r2SCAN gives GaPt2Sc in No. 194 a reflectance (450 nm) of 44 %, a reflectance (550 nm) of 45 %, a reflectance (633 nm) of 48 % and a reflectance (650 nm) of 49 %.
r²SCAN+rVV10 gives Ba3Ge2N2 in No. 11 a reflectance (450 nm) of 32 %, a reflectance (550 nm) of 34 %, a reflectance (633 nm) of 33 % and a reflectance (650 nm) of 32 %.